At the r2SCAN meta-GGA level, one impact of a neutral 25 eV Ne atom on F-terminated Si(100)-(2×1) (one F per dimer atom) (normal incidence, impact parameter 1.31 Å to Si (2.5 Å below the top) and 0.63 Å to another Si (3.9 Å below the top), slab at 0 K, at the instant of peak force on the projectile) (remark: not checked against measurements; one trajectory, not a mean) shows a potential energy U, with U = 0 for the slab at rest and the projectile infinitely far away of 14.20 eV.